Simulation summary

At the RPBE ΔSCF on r²SCAN+rVV10 geometries level, a surface Ti atom (bonded to 7 Si, and to 5 C of the adsorbate; 0.4 Å above the adsorbate-free surface's top heavy atom) beside reacted TiCp(NMe2)3 (split into C6H18N3Ti (on Si and Ti) and C5H5 (on Ti)) on bare, unpassivated (001) surface of the C54 polymorph of TiSi2 (adsorbate coverage of 0.64 per nm²) (remark: its lab check passed, but had no case like this; the thin slab distorts; the surface is metastable, as it has a lower form; other products may be lower) shows a XPS chemical shift of Ti 2p3/2 from the substrate component of 0.84 eV. At the RPBE ΔSCF on r²SCAN+rVV10 geometries level, a Ti atom (bonded to 4 O, and to Co of the surface) of intact adsorbed Ti(OMe)4 on clean Si-Co-Si trilayer-terminated CoSi2(111) (adsorbate coverage of 0.91 per nm²) (remark: not checked against measurements; less sure for a transition metal in a compound) shows a core-level Ti 2p3/2 binding-energy shift (relative to Ti bonded to 4 O in gaseous Ti(OMe)4, after adding the adsorbate-free surface's work function) of -1.54 eV.